DFT results

With r²SCAN, we obtain for orthorhombic Ba5GaRh2O11 (Pnma) a Bader volume averaged over Ba sites of 23.7 Å3, a Bader volume averaged over Ga sites of 8.5 Å3, a Bader volume averaged over Rh sites of 10.3 Å3 and a Bader volume averaged over O sites of 14.3 Å3.